compound; space group; system; method; remark; result
rhombohedral KHCl2; R-3m, #166; -; r2SCAN+rVV10; doubtful; directionally averaged hole effective mass (harmonic mean) 1.913 m₀
tetragonal CdCu2I4; I-42m, #121; -; DFT-r2SCAN; -; "directionally averaged hole effective mass (harmonic mean) 0.706 m₀; G_H 9.79 GPa; Hill Young's modulus E_H 25.45 GPa; elastic stiffness c11 30.63 GPa; elastic stiffness c12 19.54 GPa"
trigonal Ga3Se2S; P3m1, #156; (0001) biaxial strain, ε_∥ = +1.5%, ε_⊥ = 0; PBEsol+D3(BJ); -; "directionally averaged hole effective mass (harmonic mean) 0.187 m₀; strain-induced change in total energy 3.754 meV/atom; mean in-plane stress (negative in compression) 1.942 GPa"
cubic KBaP; F-43m, #216; (110) biaxial strain, ε_∥ = +2.4%, ε_⊥ = 0; DFT-r2SCAN; doubtful; directionally averaged hole effective mass (harmonic mean) 1.452 m₀